Q: What does HSE06 on r²SCAN geometries give for an O atom (bonded to 1 In, 1 Ga and 1 Zn at 1.84 to 2.08 Å) in a-InGaZnO₄ at a low density of 4.75 g/cm³ (undefected host, quenched structure no. 7) (remark: such values missed their lab check; a learned potential made the glass)?
A: The ¹⁷O C_Q is 5.72 MHz.